Simulation summary

DFT (r2SCAN) run on GePdPtSi (No. 31) finished: formation enthalpy = -0.55 eV atom⁻¹
PET-MAD-S 1.6 (machine-learned potential) run on ordered Al₀.₄In₀.₆P₀.₆Sb₀.₄ (No. 8) finished: formation enthalpy = -0.35 eV atom⁻¹
PBEsol+D3(BJ) run on CsRb3I2Br2 (I4/mmm) finished: formation enthalpy = -1.90 eV atom⁻¹
DFT-PBE run on Cd3Hg2ZnTe6 (P3m1) finished: formation enthalpy = -0.34 eV atom⁻¹
DFT-PBEsol run on Ge₂Pr₂Sn (No. 127) (remark: doubtful: the run may have ended in a false, metastable or unconverged electronic or spin state) finished: formation enthalpy = -0.74 eV atom⁻¹
PET-OMat-S+D3(BJ) (machine-learned potential) run on Ge₂HfN₄ (No. 227) finished: formation enthalpy = -0.52 eV atom⁻¹
DFT-PBEsol run on CdPbO2 (P21/m) finished: formation enthalpy = -0.94 eV atom⁻¹
MACE-MPA-0+D3(BJ) (machine-learned potential) run on S₁₀Sn₃Ti₂ (No. 12) finished: formation enthalpy = -0.86 eV atom⁻¹
PBEsol+D3(BJ) run on Bi3SbSe3Te3 (Pm) (remark: doubtful: it includes the strain energy of another functional's geometry) finished: formation enthalpy = -0.24 eV atom⁻¹
rev-vdW-DF2 run on ScSb3Se2Te4 (Pm) finished: formation enthalpy = -0.51 eV atom⁻¹
PET-OMat-S (machine-learned potential) run on CuSn₄ (No. 68) finished: formation enthalpy = 0.01 eV atom⁻¹
PBE+D3(BJ) run on lithium tetrachlorogallate (LiGaCl₄) (No. 12) finished: formation enthalpy = -1.44 eV atom⁻¹
SevenNet-l3i5+D3(BJ) (machine-learned potential) run on scandium orthoaluminate (ScAlO₃) (No. 155) finished: formation enthalpy = -3.28 eV atom⁻¹
RPBE run on Pt4InSb (C2/m) (remark: doubtful: it includes the strain energy of another functional's geometry) finished: formation enthalpy = -0.24 eV atom⁻¹
SCAN run on ordered Hf₂.₅Ti₀.₅CrN₄ (No. 139) (remark: doubtful: it includes the strain energy of another functional's geometry) finished: formation enthalpy = -1.59 eV atom⁻¹
DFT-PBE run on Hf₂O₁₆Si₄SnZr (No. 71) finished: formation enthalpy = -2.59 eV atom⁻¹
SCAN run on vacancy-ordered double perovskite caesium zirconium chloride (remark: doubtful: it includes the strain energy of another functional's geometry) finished: formation enthalpy = -2.33 eV atom⁻¹ [measured: formation enthalpy = -1992 kJ/mol (298 K)]
PBEsol+D3(BJ) run on SbBr3 (C2/m) (remark: doubtful: it includes the strain energy of another functional's geometry) finished: formation enthalpy = -0.87 eV atom⁻¹ [measured: SbBr3 (orthorhombic): formation enthalpy = -259.4 kJ/mol (298 K)]
DFT (LDA) run on BInP₂ (No. 156) (remark: doubtful: it includes the strain energy of another functional's geometry) finished: formation enthalpy = 0.14 eV atom⁻¹
rVV10 run on SnGeBi4Te8 (P-1), sheet, 1 layer finished: formation enthalpy = -0.16 eV atom⁻¹
SevenNet-l3i5 (machine-learned potential) run on Bi2Te3-type indium sesquitelluride (No. 166) (remark: doubtful: it includes the strain energy of another functional's geometry) finished: formation enthalpy = -0.24 eV atom⁻¹ [measured: In2Te3 (F-43m): formation enthalpy = -47 kcal/mol (298 K)]
DFT-PBEsol run on CGeO₂Pt₂ (No. 7) finished: formation enthalpy = -0.41 eV atom⁻¹
rev-vdW-DF2 run on Br₂ClCsSr (No. 6) finished: formation enthalpy = -2.35 eV atom⁻¹
DFT-PBE run on PdNiGeSi (Pmn21) (remark: doubtful: it includes the strain energy of another functional's geometry) finished: formation enthalpy = -0.40 eV atom⁻¹